{"formula": "GaTa2F11", "sg": "Ibam, orthorhombic", "xc": "DFT (r2SCAN)", "Ga 4s orbital occupancy per atom": 1.9, "DOS-weighted average of E − E_VBM over occupied Ga 4s states [eV]": -0.67, "Ga 4p orbital occupancy per atom": 0.3, "DOS-weighted average of E − E_VBM over occupied Ga 4p states [eV]": -4.77, "Ta 5d orbital occupancy per atom": 2.0, "DOS-weighted average of E − E_VBM over occupied Ta 5d states [eV]": -5.77}
{"formula": "Ba2Pt6AsP", "sg": "R-3m, rhombohedral", "xc": "DFT (r2SCAN)", "average Bader charge of Ba [e]": 1.37, "average Bader charge of Pt [e]": -0.50, "average Bader charge of As [e]": 0.12, "average Bader charge of P [e]": 0.13}
{"formula": "Ag4Au4In3", "sg": "Immm, orthorhombic", "xc": "DFT (r2SCAN)", "perceptual lightness L*": 91, "CIE a*": 3, "CIELAB yellow-blue coordinate b*": 6, "C* (CIELAB color)": 7}
{"formula": "FrNb(PO4)2", "sg": "C2/m, monoclinic", "xc": "DFT (r2SCAN)", "nearest-neighbour bond length d(P–O) [Å]": 1.48, "nearest-neighbour bond length d(Nb–O) [Å]": 1.94, "nearest-neighbour bond length d(Fr–O) [Å]": 3.23}
{"formula": "CsTi(C2O4)2·5H2O", "sg": "P21/m", "xc": "r2SCAN+U+rVV10", "elastic modulus c11 [GPa]": 27.8, "elastic modulus c12 [GPa]": 16.8, "elastic modulus c13 [GPa]": 22.4, "elastic modulus c22 [GPa]": 110, "elastic modulus c23 [GPa]": 28.9, "elastic modulus c33 [GPa]": 71.2}
{"formula": "La2Ru2Si2B", "sg": "C2/m", "xc": "DFT (r2SCAN)", "spectral reflectance R(λ) at 450 nm [%]": 43, "spectral reflectance R(λ) at 550 nm [%]": 46, "spectral reflectance R(λ) at 633 nm [%]": 42, "spectral reflectance R(λ) at 650 nm [%]": 41}
{"formula": "LiPrHf2N4", "sg": "Cmcm, orthorhombic", "xc": "DFT (r2SCAN)", "cell volume per atom [Å³/atom]": 12.2}
{"formula": "ThBi2", "sg": "P4/nmm, tetragonal", "xc": "r2SCAN+rVV10", "ΔEf [eV atom⁻¹]": -0.69}
{"formula": "Zr2Au3Al4", "sg": "Cmce, orthorhombic", "xc": "DFT (r2SCAN)", "volume-normalized absorption cross section of a small nanosphere in water (400–700 nm) [μm²/μm³]": 14, "volume-normalized absorption cross section of a small nanosphere in water (700–1350 nm) [μm²/μm³]": 5.3}
{"formula": "BaGaGeH", "sg": "P3m1, trigonal", "xc": "DFT (r2SCAN)", "effective mass of electrons [m₀]": 0.05}
{"formula": "BaSr2WN4", "sg": "Pmn21, orthorhombic", "xc": "DFT (r2SCAN)", "nearest-neighbour bond length d(W–N) [Å]": 1.86, "nearest-neighbour bond length d(Sr–N) [Å]": 2.43, "nearest-neighbour bond length d(Ba–N) [Å]": 2.56}
{"formula": "Ti2V2Rh", "sg": "I4/mmm, tetragonal", "xc": "DFT (r2SCAN)", "cell volume per atom [Å³/atom]": 14.6}
{"formula": "SrHfTe3", "sg": "C2/m, monoclinic", "xc": "r2SCAN + SOC", "spin splitting of the valence band [meV]": 0.00, "spin-splitting parameter α of the valence band [eV Å]": 0.00, "energy separation of the spin-split conduction bands [meV]": 0.00, "conduction-band spin-splitting coefficient α [eV Å]": 0.00}
{"formula": "Ca3Zn4Ge4", "sg": "Immm, orthorhombic", "xc": "DFT (r2SCAN)", "nearest-neighbour bond length d(Zn–Ge) [Å]": 2.40, "nearest-neighbour bond length d(Ca–Zn) [Å]": 3.18, "nearest-neighbour bond length d(Ca–Ge) [Å]": 3.19}
{"formula": "cubic Laves phase SrPd2", "sg": "Fd-3m, cubic", "xc": "DFT (r2SCAN)", "DOS at EF [per eV per atom]": 0.32}
{"formula": "Rh4SiP", "sg": "R-3m, rhombohedral", "xc": "DFT (r2SCAN)", "average Bader charge of Rh [e]": -0.31, "average Bader charge of Si [e]": 1.15, "average Bader charge of P [e]": 0.09}
{"formula": "HfZrPt4Al2", "sg": "P-6m2", "xc": "DFT (r2SCAN)", "Vzz(Hf) [×10²¹ V/m²]": -17.9, "asymmetry parameter η of the Hf EFG tensor": 0.00, "abs(CQ) for Hf [MHz]": 1460, "max. NQR freq. (Hf) [MHz]": 313, "Vzz(Zr) [×10²¹ V/m²]": -8.40, "asymmetry parameter η of the Zr EFG tensor": 0.00}
{"formula": "SrMgAg4Al2", "sg": "R-3m, rhombohedral", "xc": "DFT (r2SCAN)", "perceptual lightness L*": 85, "CIE a*": 9, "CIELAB yellow-blue coordinate b*": 12, "C* (CIELAB color)": 15}
{"formula": "C16H14BrNO2", "sg": "P21, monoclinic", "xc": "r2SCAN+rVV10", "mean Bader basin volume V_Bader of C [Å3]": 9.7, "mean Bader basin volume V_Bader of H [Å3]": 6.5, "mean Bader basin volume V_Bader of O [Å3]": 16.9, "mean Bader basin volume V_Bader of N [Å3]": 16.0, "mean Bader basin volume V_Bader of Br [Å3]": 37.4}
{"formula": "Ag2MgSiS4", "sg": "I-42m, tetragonal", "xc": "DFT (r2SCAN)", "Ag 4d orbital occupancy per atom": 9.8, "DOS-weighted average of E − E_VBM over occupied Ag 4d states [eV]": -3.03, "Si 3p orbital occupancy per atom": 2.2, "S 3p orbital occupancy per atom": 5.0, "DOS-weighted average of E − E_VBM over occupied S 3p states [eV]": -3.15}
{"formula": "Ca2Hf7O16", "sg": "R-3", "xc": "DFT (r2SCAN)", "effective mass of electrons [m₀]": 4.70}
{"formula": "Tl3VCl6", "sg": "P21/c, monoclinic", "xc": "r2SCAN+U+rVV10", "local magnetic moment on V [Bohr magnetons]": 1.76}
{"formula": "AgScSi2O6", "sg": "C2/c", "xc": "DFT (r2SCAN)", "ΔEf [eV atom⁻¹]": -2.82}
{"formula": "Sc6PSe3S2", "sg": "C2/m, monoclinic", "xc": "DFT (r2SCAN)", "bare Drude plasma energy [eV]": 3.35, "minimum unscreened ħω_p over polarizations [eV]": 2.45, "lowest volume plasmon energy Ep [eV]": 11.05, "plasmonic figure of merit −ε′/ε″ at 633 nm": 0.57, "absorptance averaged over the solar spectrum in the opaque limit [%]": 49, "luminous transmittance of a 10 nm thick film [%]": 69}